Compound & Space group & Functional & K$_0$ [GPa] & observed \\
\hline
SrRhIr & Imma, #74 & r2SCAN & 140 & - \\
Ti4Ru3Pt & Pmmm & r2SCAN & 222 & - \\
C5H5BrN2 & P21/c & r2SCAN+rVV10 & 12 & - \\
MoSi$_2$ & Pnma, #62 & r2SCAN & 204 & MoSi2 (I4/mmm): bulk modulus = 210 GPa \\
TiPd4Pt3 & Immm & r2SCAN & 215 & - \\
BaAuInSn$_2$ & I4mm, #107 & r2SCAN & 55 & - \\
SrSn$_2$I$_6$ & C2/m, #12 & r2SCAN+rVV10 & 14 & - \\
MnFeGaO4 & Imma & r2SCAN+U & 179 & - \\
Y$_3$Au$_2$Al$_7$ & R$\bar{3}$m, #166 & r2SCAN & 99 & - \\
Lu$_5$Ga$_3$O & I4/mcm, #140 & r2SCAN & 78 & - \\
ZrIn$_3$ & I4/mmm, #139 & r2SCAN & 86 & - \\
V$_5$Cr$_4$Ru & P4/mmm, #123 & r2SCAN & 153 & - \\
MgPd2As & Pnma & r2SCAN & 115 & - \\
IrZn$_5$ & Cmmm, #65 & r2SCAN & 133 & - \\
HgZnTe2 & Cm & r2SCAN+rVV10 & 47 & - \\
BaAsS3 & P21/c & r2SCAN+rVV10 & 28 & - \\
Cd$_2$ZnTe$_2$Se & Cmc2$_1$, #36 & r2SCAN+rVV10 & 49 & - \\
Ho$_6$Zn$_{23}$ & Fm$\bar{3}$m, #225 & r2SCAN & 87 & - \\
Ca5Rh2Au & I4/mcm & r2SCAN & 41 & - \\
NbMnP & Pnma, #62 & r2SCAN & 183 & - \\
SrCo2Al9 & P6/mmm & r2SCAN & 91 & - \\
LaSc$_2$Ga$_6$ & P6/mmm, #191 & r2SCAN & 79 & - \\
Y3AgAu2 & P4/mmm & r2SCAN & 87 & - \\
Y$_3$Rh$_2$Sn & P4/mmm, #123 & r2SCAN & 90 & - \\